Q: What does harmonic transition-state theory on RPBE//rev-vdW-DF2 give for CH3N(C)CH2* -> CH2N(C)CH2* + H* on δ-Ni2Si(100) with Ni termination, in the b < a < c setting?
A: The log10 of the forward rate constant in s⁻¹ (200 °C) is 2.1, the log10 of the forward rate constant in s⁻¹ (300 °C) is 3.9, the log10 of the forward rate constant in s⁻¹ (400 °C) is 5.2 and the log10 of the backward rate constant in s⁻¹ (300 °C, per site at unit coverages) is 9.8.

Q: What does harmonic transition-state theory on rev-vdW-DF2 give for CHNH2* → NH2* + CH* on the Mo/N-terminated β-Mo2N(001) surface (remark: this method missed its lab check on barriers)?
A: The log10 of the forward rate constant in s⁻¹ (200 °C) is 8.9, the log10 of the forward rate constant in s⁻¹ (300 °C) is 9.7, the log10 of the forward rate constant in s⁻¹ (400 °C) is 10.3 and the log10 of the backward rate constant in s⁻¹ (300 °C, per site at unit coverages) is -1.9.

Task: estimate the harmonic transition-state theory on optB88-vdW//rev-vdW-DF2 result for the CHOH* fragmentation step giving CH* + OH* on an Mo(110) slab (remark: the same calculation in rev-vdW-DF2 missed its lab check on barriers).
Answer: log10 of the forward rate constant in s⁻¹ (200 °C) 11.9, log10 of the forward rate constant in s⁻¹ (300 °C) 12.2, log10 of the forward rate constant in s⁻¹ (400 °C) 12.4 and log10 of the backward rate constant in s⁻¹ (300 °C, per site at unit coverages) -8.0

Task: estimate the harmonic transition-state theory on r²SCAN+rVV10//rev-vdW-DF2 result for splitting of surface-bound CuO(acac) into CuO* and acac* at Cu(111) (acac: acetylacetonate) (remark: the same calculation in rev-vdW-DF2 missed its lab check on barriers; an earlier saddle may be higher).
Answer: log10 of the forward rate constant in s⁻¹ (200 °C) 4.2, log10 of the forward rate constant in s⁻¹ (300 °C) 5.8, log10 of the forward rate constant in s⁻¹ (400 °C) 7.0 and log10 of the backward rate constant in s⁻¹ (300 °C, per site at unit coverages) 12.5

Task: estimate the harmonic transition-state theory on r²SCAN+rVV10//rev-vdW-DF2 result for AlH(CH3)Br* ⟶ Al(CH3)Br* + H* at the Al-terminated (110) facet of γ-phase TiAl (remark: the same calculation in rev-vdW-DF2 missed its lab check on barriers; the slab's lower magnetic state isn't used).
Answer: log10 of the forward rate constant in s⁻¹ (200 °C) 13.0, log10 of the forward rate constant in s⁻¹ (300 °C) 13.1, log10 of the forward rate constant in s⁻¹ (400 °C) 13.1, log10 of the backward rate constant in s⁻¹ (300 °C, per site at unit coverages) 8.2 and log10 of the reaction probability per collision from the gas (300 °C) 0.0

Task: estimate the harmonic transition-state theory on rev-vdW-DF2 result for CH3CH2OH* → CH3CH2O* + H* on Co(0001) (remark: this method missed its lab check on barriers).
Answer: log10 of the forward rate constant in s⁻¹ (200 °C) 6.7, log10 of the forward rate constant in s⁻¹ (300 °C) 7.8, log10 of the forward rate constant in s⁻¹ (400 °C) 8.6, log10 of the backward rate constant in s⁻¹ (300 °C, per site at unit coverages) 0.4 and log10 of the reaction probability per collision from the gas (300 °C) -3.2

Task: estimate the harmonic transition-state theory on r²SCAN+rVV10//rev-vdW-DF2 result for the reaction CHCHC* → CHC* + CH* on Si-terminated Mo3Si(110) (remark: the same calculation in rev-vdW-DF2 missed its lab check on barriers).
Answer: log10 of the forward rate constant in s⁻¹ (200 °C) -5.2, log10 of the forward rate constant in s⁻¹ (300 °C) -1.9, log10 of the forward rate constant in s⁻¹ (400 °C) 0.4 and log10 of the backward rate constant in s⁻¹ (300 °C, per site at unit coverages) 5.8

Q: What does harmonic transition-state theory on RPBE//rev-vdW-DF2 give for the reaction AlH(Cp)* → AlH* + (Cp)* on Al/Co-terminated CoAl(110)?
A: The log10 of the forward rate constant in s⁻¹ (200 °C) is 6.6, the log10 of the forward rate constant in s⁻¹ (300 °C) is 7.8, the log10 of the forward rate constant in s⁻¹ (400 °C) is 8.6 and the log10 of the backward rate constant in s⁻¹ (300 °C, per site at unit coverages) is 7.6.

Q: What does harmonic transition-state theory on RPBE//rev-vdW-DF2 give for the reaction MoO2Br2* → MoO2Br* + Br* on Si-terminated tetragonal MoSi2(112) precovered with 12.1 O per nm² (1.24 nm² cell) (remark: the surface itself rearranges; the layer rearranges into a higher form than its reference, and a lower one may exist; it may split as it lands; the layer has a lower arrangement that the search missed; may include a further rebuilding of the surface)?
A: The log10 of the forward rate constant in s⁻¹ (200 °C) is -22.9, the log10 of the forward rate constant in s⁻¹ (300 °C) is -17.1 and the log10 of the forward rate constant in s⁻¹ (400 °C) is -13.0.

Task: estimate the harmonic transition-state theory on rev-vdW-DF2 result for H atom transfer from adsorbed CH3C(CH2)CH3 to the Si-terminated (112) surface of tetragonal WSi2, leaving CH3C(CH2)CH2* (remark: this method missed its lab check on barriers).
Answer: log10 of the forward rate constant in s⁻¹ (200 °C) 8.1, log10 of the forward rate constant in s⁻¹ (300 °C) 9.1, log10 of the forward rate constant in s⁻¹ (400 °C) 9.8, log10 of the backward rate constant in s⁻¹ (300 °C, per site at unit coverages) 5.4 and log10 of the reaction probability per collision from the gas (300 °C) 0.0

Task: estimate the harmonic transition-state theory on rev-vdW-DF2 result for the reaction Ti(HI)(NH)I* → Ti(NH)I* + HI* on N/Ti-terminated TiN(100) (remark: this method missed its lab check on barriers).
Answer: log10 of the forward rate constant in s⁻¹ (200 °C) 9.9, log10 of the forward rate constant in s⁻¹ (300 °C) 10.5, log10 of the forward rate constant in s⁻¹ (400 °C) 10.9 and log10 of the backward rate constant in s⁻¹ (300 °C, per site at unit coverages) 12.6

Task: estimate the harmonic transition-state theory on rev-vdW-DF2 result for CH2(a) → CH(a) + H(a) on CoSi(100)-Co/Si (remark: this method missed its lab check on barriers).
Answer: log10 of the forward rate constant in s⁻¹ (200 °C) 7.7, log10 of the forward rate constant in s⁻¹ (300 °C) 8.6, log10 of the forward rate constant in s⁻¹ (400 °C) 9.3 and log10 of the backward rate constant in s⁻¹ (300 °C, per site at unit coverages) 9.7

Q: What does harmonic transition-state theory on optB88-vdW//rev-vdW-DF2 give for CH2CCHCH* → CHCHCCH* + H* on Ru(10-15) (remark: the same calculation in rev-vdW-DF2 missed its lab check on barriers)?
A: The log10 of the forward rate constant in s⁻¹ (200 °C) is 8.1, the log10 of the forward rate constant in s⁻¹ (300 °C) is 9.0, the log10 of the forward rate constant in s⁻¹ (400 °C) is 9.6 and the log10 of the backward rate constant in s⁻¹ (300 °C, per site at unit coverages) is 5.9.

Q: What does harmonic transition-state theory on RPBE//rev-vdW-DF2 give for the reaction Al(C2H5)2(Cp)* → Al(C2H5)(Cp)* + C2H5* on Al/Ni-terminated NiAl(110) (remark: the reactant is unbound in this method, so this means little)?
A: The log10 of the forward rate constant in s⁻¹ (200 °C) is 12.3, the log10 of the forward rate constant in s⁻¹ (300 °C) is 12.5 and the log10 of the forward rate constant in s⁻¹ (400 °C) is 12.6.

Task: estimate the harmonic transition-state theory on r²SCAN+rVV10//rev-vdW-DF2 result for SiCl2I2* -> SiClI2* + Cl* on RhSi(011) with the MnP structure, Si-terminated, in the b < a < c setting (remark: the same calculation in rev-vdW-DF2 missed its lab check on barriers; a reactant or product has no intact minimum; further bonds break past the saddle).
Answer: log10 of the forward rate constant in s⁻¹ (200 °C) 8.5, log10 of the forward rate constant in s⁻¹ (300 °C) 9.3, log10 of the forward rate constant in s⁻¹ (400 °C) 9.8 and log10 of the reaction probability per collision from the gas (300 °C) -0.4

Q: What does harmonic transition-state theory on r²SCAN+rVV10//rev-vdW-DF2 give for the CH2OH* fragmentation step giving CH2* + OH* on an Pt(111) slab (remark: the same calculation in rev-vdW-DF2 missed its lab check on barriers)?
A: The log10 of the forward rate constant in s⁻¹ (200 °C) is 0.1, the log10 of the forward rate constant in s⁻¹ (300 °C) is 2.4, the log10 of the forward rate constant in s⁻¹ (400 °C) is 4.1 and the log10 of the backward rate constant in s⁻¹ (300 °C, per site at unit coverages) is 6.4.

Task: estimate the harmonic transition-state theory on optB88-vdW//rev-vdW-DF2 result for SiI3OC(CH3)(CHC(CH3)(O))(a) fragmentation to acac(a) + SiI3(a) on (111)-oriented NiSi2 with a terminating layer of Si (acac: acetylacetonate) (remark: the same calculation in rev-vdW-DF2 missed its lab check on barriers; a lower, chelated state may have been missed; only an estimate, as no saddle converged).
Answer: log10 of the forward rate constant in s⁻¹ (200 °C) 6.6, log10 of the forward rate constant in s⁻¹ (300 °C) 7.8 and log10 of the forward rate constant in s⁻¹ (400 °C) 8.7

Q: What does harmonic transition-state theory on r²SCAN+rVV10//rev-vdW-DF2 give for the decomposition of Al(CH3)* to Al* + CH3* over Rh(111) (remark: the same calculation in rev-vdW-DF2 missed its lab check on barriers; the slab's lower magnetic state isn't used)?
A: The log10 of the forward rate constant in s⁻¹ (200 °C) is 1.7, the log10 of the forward rate constant in s⁻¹ (300 °C) is 3.4, the log10 of the forward rate constant in s⁻¹ (400 °C) is 4.6 and the log10 of the backward rate constant in s⁻¹ (300 °C, per site at unit coverages) is 8.8.

Task: estimate the harmonic transition-state theory on RPBE//rev-vdW-DF2 result for Sc(C2H5)I2(a) → Sc(C2H4)I2(a) + H(a) on Al3Sc(111)-Al/Sc (remark: the barrier may be too low, as DFT didn't follow the whole path).
Answer: log10 of the forward rate constant in s⁻¹ (200 °C) 5.8, log10 of the forward rate constant in s⁻¹ (300 °C) 7.0, log10 of the forward rate constant in s⁻¹ (400 °C) 8.0 and log10 of the backward rate constant in s⁻¹ (300 °C, per site at unit coverages) 9.3

Q: What does harmonic transition-state theory on RPBE//rev-vdW-DF2 give for the reaction TiCpCl3* → Ti(cyclo[CCHCHCHCH])Cl3* + H* on Si-terminated C54-TiSi2(111) precovered with 7.3 CH3 per nm² (1.36 nm² cell) (remark: the surface itself rearranges; the layer rearranges into a lower form than its reference; counts from the reactant's rearranged layer; the top may be too high, as its layer is in a higher form than the reactant's; may include a further rebuilding of the surface; may be too fast, as any rise to the separated fragments isn't counted; the reactant is unbound in this method, so this means little)?
A: The log10 of the forward rate constant in s⁻¹ (200 °C) is -25.4, the log10 of the forward rate constant in s⁻¹ (300 °C) is -18.9 and the log10 of the forward rate constant in s⁻¹ (400 °C) is -14.3.

Q: What does harmonic transition-state theory on optB88-vdW//rev-vdW-DF2 give for the surface reaction CH3* + O* ⟶ CH2* + OH* on the Ni(111) slab (remark: the same calculation in rev-vdW-DF2 missed its lab check on barriers)?
A: The log10 of the forward rate constant in s⁻¹ (200 °C, per site at unit coverages) is 0.0, the log10 of the forward rate constant in s⁻¹ (300 °C, per site at unit coverages) is 2.2, the log10 of the forward rate constant in s⁻¹ (400 °C, per site at unit coverages) is 3.9 and the log10 of the backward rate constant in s⁻¹ (300 °C, per site at unit coverages) is 4.1.

Task: estimate the harmonic transition-state theory on RPBE//rev-vdW-DF2 result for scission of H2O* into OH* and H* on the (011) face of PtSi terminated by Si (axes b < a < c).
Answer: log10 of the forward rate constant in s⁻¹ (200 °C) 9.8, log10 of the forward rate constant in s⁻¹ (300 °C) 10.2, log10 of the forward rate constant in s⁻¹ (400 °C) 10.5, log10 of the backward rate constant in s⁻¹ (300 °C, per site at unit coverages) -4.8 and log10 of the reaction probability per collision from the gas (300 °C) -4.3

Q: What does harmonic transition-state theory on optB88-vdW//rev-vdW-DF2 give for the transfer of one H atom from adsorbed Cp to the Al-terminated Al3Ti(110) surface to leave adsorbed cyclo[CCHCHCHCH] (remark: the same calculation in rev-vdW-DF2 missed its lab check on barriers)?
A: The log10 of the forward rate constant in s⁻¹ (200 °C) is 2.7, the log10 of the forward rate constant in s⁻¹ (300 °C) is 4.4, the log10 of the forward rate constant in s⁻¹ (400 °C) is 5.6 and the log10 of the backward rate constant in s⁻¹ (300 °C, per site at unit coverages) is 8.0.

Q: What does harmonic transition-state theory on rev-vdW-DF2 give for the reaction WHCp2* → WCp2* + H* on W(110) (remark: this method missed its lab check on barriers)?
A: The log10 of the forward rate constant in s⁻¹ (200 °C) is 12.1, the log10 of the forward rate constant in s⁻¹ (300 °C) is 12.2, the log10 of the forward rate constant in s⁻¹ (400 °C) is 12.4 and the log10 of the backward rate constant in s⁻¹ (300 °C, per site at unit coverages) is 10.3.